compound & symmetry & functional & result \\
\hline
SnO2 & P42/nmc & GGA-PBE & harmonic mean of the directional hole effective masses 1.065 m₀ \\
PbZnSe$_{2}$ & P3m1, no. 156 & PET-MAD-S 1.6+D3(BJ) (machine-learned potential) & mean atomic volume 29 Å3/atom \\